{"formula": "free-standing (111) slab of polar orthorhombic (Pca21) HfO2 with 5 cation layers", "case": "peroxide-type oxygen adsorption on both sides, 4 O per side per 45 Å² cell, polar c-axis", "xc": "r2SCAN+rVV10", "remark": "not checked against measurements; the relaxation didn't fully converge; without spin, though a triplet is lower in r2SCAN+rVV10", "average bond length of 2-fold coordinated O at the positive polar surface [Å]": 2.01, "average Bader charge of 2-fold coordinated O on the positive polar surface [e]": -1.06, "average bond length of 3-fold coordinated O at the positive polar surface [Å]": 2.10, "average Bader charge of 3-fold coordinated O on the positive polar surface [e]": -1.27, "average bond length of 4-fold coordinated O at the positive polar surface [Å]": 2.16, "average Bader charge of 4-fold coordinated O on the positive polar surface [e]": -1.34}